First-principles data

Fe2 Hf1 Pd9 in #123, under biaxial strain of +2% in the (110) plane by DFT (PBEsol) => calculated band gap E<sub>g</sub> 0.00 eV
Au4 Pt1 in #71 by rVV10 => calculated band gap E<sub>g</sub> 0.00 eV
Co1 Se5 Ta1 in #63 by HSE03 => calculated band gap E<sub>g</sub> 0.00 eV
Ag1 Au2 Ni1 Pd2 in #156 by hybrid DFT (HSE06) => calculated band gap E<sub>g</sub> 0.00 eV
ordered GaAs<sub>0.875</sub>Sb<sub>0.125</sub> in #121 by evGW0@r2SCAN => calculated band gap E<sub>g</sub> 1.40 eV
CuSc4AlTe8 in P-42m by evGW0@r2SCAN => calculated band gap E<sub>g</sub> 1.95 eV
ordered Ge<sub>1.5</sub>Si<sub>1.5</sub>N<sub>4</sub> in #146, uniaxial [0001] strain of -1.5% by hybrid DFT (HSE06) => calculated band gap E<sub>g</sub> 4.80 eV
Al3 Ca3 O14 Sn2 Ta1 in #150 by mBJ => calculated band gap E<sub>g</sub> 5.04 eV
SiSn in P-3m1, +1% uniaxial strain along [11-20] by GW (G₀W₀@r2SCAN) (remark: doubtful) => calculated band gap E<sub>g</sub> 0.66 eV
Cu1 Mg1 Zr1 in #129 by HISS => calculated band gap E<sub>g</sub> 0.00 eV
Ga1 Ti3 in #139, under biaxial strain of +3% in the (001) plane by WC => calculated band gap E<sub>g</sub> 0.00 eV
Al1 In1 N5 Sc3 in #160, under biaxial strain of -1.5% in the (10-10) plane by DFT (r2SCAN) => calculated band gap E<sub>g</sub> 1.24 eV
Cd3 Hg2 S4 Te1 in #160, under biaxial strain of +2.25% in the (10-10) plane by vdW-DF => calculated band gap E<sub>g</sub> 0.00 eV
Pb2 Se1 Sn2 Te3 in #65 by DFT (PBEsol) => calculated band gap E<sub>g</sub> 0.00 eV
Al6 Si5 in #167, at 10 GPa by DFT (r2SCAN) => calculated band gap E<sub>g</sub> 0.59 eV
NaBiTi2O6 in C2/m by HISS => calculated band gap E<sub>g</sub> 4.56 eV; vs measured: Na0.5Bi0.5TiO3 (alloy, R3c): optical gap 3.03 eV (ceramic, direct-gap Tauc plot, UV-visible Tauc plot)
Sn2CdHgSe4 in P2/m, on the lattice of Sn2CdHgS4 by N12 => calculated band gap E<sub>g</sub> 0.00 eV
phenacite-type germanium nitride, +2.4% shear, axes [1-100] and [11-20] by hybrid DFT (HSE06) => calculated band gap E<sub>g</sub> 3.82 eV
Mg1 N5 Sn4 in #71 by hybrid DFT (HSE06) => calculated band gap E<sub>g</sub> 0.00 eV
Ge2 Nb5 Ru1 in #115 by hybrid DFT (HSE06) => calculated band gap E<sub>g</sub> 0.00 eV
MnFe2MgN in P4/mmm, +2% biaxial strain in the (001) plane, other dimensions held by DFT (LDA) => calculated band gap E<sub>g</sub> 0.00 eV
Fe4IrCuGe2 in P-4m2 by HISS => calculated band gap E<sub>g</sub> 0.00 eV
Cu4 Ti1 in #87, under biaxial strain of +3% in the (001) plane by DFT (r2SCAN) => calculated band gap E<sub>g</sub> 0.00 eV
Al1 La1 Mn1 in #74 by BEEF-vdW => calculated band gap E<sub>g</sub> 0.00 eV